DFT results

When the (110) surface of Yb2MgS4 (space group Fd-3m) (ending in half a plane of YbS2 over YbMgS2) is calculated with r²SCAN, the site-projected magnetic moment of the outermost Yb atoms is 0.51 μ_B.
We ran r2SCAN+U on the (001) surface of BaMn(PO4)F2 (space group P21/c) (ending in O over O (out of BaPO), F, BaP (out of BaPO) and O) and found that its site-projected magnetic moment of the outermost Mn atoms is 3.28 μ_B.
We ran r²SCAN on the (100) surface of Cr3B2 (space group P4/mbm) (ending in half a plane of Cr over B) and found that its site-projected magnetic moment of the outermost Cr atoms is 3.19 μ_B.
We ran r²SCAN on a (10-11)-oriented surface of Fe<sub>3</sub>AlGe (space group R-3m) (FeAl termination above Ge) and found that its site-projected magnetic moment of the outermost Fe atoms is 2.70 μ_B.
We ran r²SCAN on a (110)-oriented surface of GaTi<sub>4</sub>S<sub>8</sub> (space group F-43m) (S (out of TiS) termination above half a layer of S, Ti (out of TiS), GaTi<sub>2</sub>S<sub>4</sub>, TiS, 2 S, TiS and GaTi<sub>2</sub>S<sub>4</sub>) and found that its site-projected magnetic moment of the outermost Ti atoms is 0.34 μ_B.
We ran r2SCAN+U on a (010)-oriented surface of V<sub>2</sub>SiO<sub>4</sub> (space group Pnma) (half a layer of V termination above O) and found that its site-projected magnetic moment of the outermost V atoms is 2.05 μ_B.
We ran r²SCAN on a (100)-oriented surface of WFeB (space group Pnma) (B termination above Fe) and found that its site-projected magnetic moment of the outermost Fe atoms is 2.68 μ_B.
We ran r²SCAN on a (100)-oriented surface of BiIrO<sub>4</sub> (space group P2<sub>1</sub>/c) (O termination above Bi) and found that its site-projected magnetic moment of the outermost Ir atoms is 0.61 μ_B.